Calculated properties

- Pbcn GeO2 (110) slab model (α-PbO2 prototype, 4 cation layers, no substrate), indexed on a 4.3 × 5.3 × 4.8 Å cell, with 2 H2O taken up on each face per 33 Å² cell: r²SCAN+rVV10 (remark: not checked against measurements) average bond length of 3-fold coordinated surface O 1.90 Å, average q_Bader of surface O bound to 3 cations -1.30 e, mean metal–ligand bond length of surface OH species attached to 1 metal centre 1.82 Å, ⟨q_Bader⟩ of μ_1-OH at the surface -0.61 e, average bond length d_avg between surface OH and its 2 coordinating cations 1.92 Å, ⟨q_Bader⟩ of μ_2-OH at the surface -0.63 e